Calculated properties

compound  case  functional  remark  result
an isolated pair of neutral Pd and Ag atoms  lowest electronic state found, relative to the separate atoms  scalar-relativistic LDA  not checked against measurements  interaction energy (2.4 Å apart) -1.875 eV
hydrogen-terminated silicon (110) surface with one H atom on each topmost Si  GeH4 adsorbed, supercell area 1.25 nm², p<sub>gas</sub> = 10 Pa  transition-state theory on r²SCAN+rVV10  not checked against measurements  log10 of the equilibrium fractional coverage by the intact molecule, ignoring reactions (250 °C) -8.8